First-principles data

At the r2SCAN-D4//ωB97X-D3(BJ) level, gaseous Ti(OMe)2⁻ (doublet, anion of: dimethoxotitanium) shows an electronic energy difference E(quartet) − E(doublet) of 0.35 eV.